Q: What does DFT-r2SCAN give for CuO6SbSr2 in Fm-3m?
A: The magnetic moment is 0.00 μB/atom.

Task: estimate the DFT-HSE06 result for B4CdH16Mn in Cmm2 (on the lattice of MgCdB4H16).
Answer: magnetic moment 0.23 μB/atom

Task: estimate the DFT-PBEsol result for hexagonal gadolinia in P-3m1 (-1.5% uniaxial strain along [1-100]).
Answer: magnetic moment 2.80 μB/atom

Task: estimate the DFT-PBE result for O4VW in Cmmm (spins alternating (110) planes).
Answer: magnetic moment 0.00 μB/atom

Q: What does AM05 give for BiSe4V in P-6m2?
A: The magnetic moment is 0.14 μB/atom.

Task: estimate the DFT-PBE result for Al2CoCu in R3m (+3% biaxial strain in the (10-10) plane, other dimensions held).
Answer: magnetic moment 0.29 μB/atom

Task: estimate the TASK result for Cl5Re2S4 in P1.
Answer: magnetic moment 0.09 μB/atom

Task: estimate the DFT-PBE result for Co3Ir2Ni in C2/m (-1.2% uniaxial strain along [001]).
Answer: magnetic moment 0.94 μB/atom

Q: What does DFT-PBEsol give for manganese telluride in P63/mmc (+2.25% shear strain between [0001] and [11-20])?
A: The magnetic moment is 0.00 μB/atom.

Q: What does DFT-PBE give for a 2D form of S4Se2VW2?
A: The magnetic moment is 0.06 μB/atom.

Task: estimate the DFT-PBEsol result for CrHg2O4 in I4/mmm.
Answer: magnetic moment 0.14 μB/atom

Q: What does DFT-PBE give for CdMnTe2 in R3m (spins alternating (0001) planes)?
A: The magnetic moment is 0.00 μB/atom.

Q: What does DFT-PBE give for F3LiMn in R-3c (remark: not the ground state)?
A: The magnetic moment is 1.00 μB/atom.

Q: What does DFT-r2SCAN give for Rb2MnNiF8 in P21/c?
A: The magnetic moment is 0.42 μB/atom.

Task: estimate the RPBE result for CoMoRuTi3 in P4mm.
Answer: magnetic moment 0.06 μB/atom

Task: estimate the PBE+U result for LiBiMnO4 in Imma.
Answer: magnetic moment 0.00 μB/atom